HSE06 on r2SCAN geometries gives an O atom (bonded to 1 In and 3 Zn; 3.59 Å from the defect) at interstitial H (charge -1; as H on metal; nearest metals Zn at 1.7 Å, Zn at 1.7 Å, Zn at 2.6 Å, In at 3.0 Å and Zn at 3.1 Å) in a-InZnO (In:Zn = 1:3) (remark: such values missed their lab check; a learned potential made the glass; usually not the lowest form at this charge; includes a lasting rearrangement of the glass) a ¹⁷O NMR quadrupolar coupling parameter C_Q of -3.25 MHz.
HSE06 on r2SCAN geometries gives an O atom (bonded to 1 In and 3 Zn; 2.83 Å from the defect) at interstitial H (charge -1; as H on metal; nearest metals In at 1.8 Å, Zn at 2.1 Å, In at 2.6 Å, Zn at 2.8 Å and In at 3.0 Å) in amorphous InGaZnO_x (In/Ga/Zn molar ratio 4/1/1) (remark: such values missed their lab check; a learned potential made the glass; usually not the lowest form at this charge) a ¹⁷O NMR quadrupolar coupling parameter C_Q of -1.60 MHz.
LAK on r2SCAN geometries gives an O atom (bonded to 2 Ga and 2 Zn; 3.41 Å from the defect) at an O vacancy holding one H (charge +1; as H on metal; the missing O was bonded to 2 Ga and 1 Zn; nearest metals Zn at 2.2 Å, Ga at 2.2 Å, Ga at 2.4 Å, Zn at 2.8 Å and Ga at 3.2 Å) in InGaZnO4 in the amorphous phase (remark: such values missed their lab check; a learned potential made the glass) a ¹⁷O NMR quadrupolar coupling parameter C_Q of 3.04 MHz.
HSE06 on r2SCAN geometries predicts that an O atom (bonded to 3 In; 2.75 Å from the defect) at interstitial H (charge +1; as a hydroxyl; nearest metals In at 2.4 Å, In at 2.5 Å, In at 2.6 Å, In at 2.8 Å and In at 3.3 Å) in a-InZnO (In:Zn = 5:1) (remark: such values missed their lab check; a learned potential made the glass) has a ¹⁷O NMR quadrupolar coupling parameter C_Q of 5.57 MHz.